First-principles data

Crystal, Symmetry, Case, Method, Result
Fe2 Rh1 Zr3, P4/mmm, -, DFT-LDA, ΔHf -0.47 eV atom⁻¹
Co2 Li1 Zr2, Immm, -1% uniaxial strain along [010], DFT (PBEsol), E_strain 0.796 meV/atom; σ_uniaxial (tensile > 0) -1.459 GPa
Ag3 Cu1 S8 Si2 Zn2, P1, -, MACE-MPA-0+D3(BJ) (machine-learned potential), cell volume per atom 19.9 A^3/atom
Cu1 Mn7 O8, P4/mmm, on the lattice of Mg7CuO8, HISS, calculated Eg 0.00 eV
Al3 Co4 V1, P4/mmm, -, MACE-MPA-0 (machine-learned potential), stiffness matrix element C44 111.5 GPa; Poisson's ratio from the Hill-averaged bulk and shear moduli 0.329; vL (polycrystal) 6.431 km/s; polycrystalline shear wave velocity 3.245 km/s; Debye temperature from elastic wave velocities 477.7 K
Bi2 Ge2 S5, P-3m1, -1.2% biaxial strain in the (0001) plane, rev-vdW-DF2, cell volume per atom 23.1 A^3/atom
Ir1 Mn1 Ti1, Imma, -, PET-OMat-S (machine-learned potential), bulk modulus B 207 GPa
InGa6P4As3, R3m, -, PET-OMat-S (machine-learned potential), ΔHf -0.34 eV atom⁻¹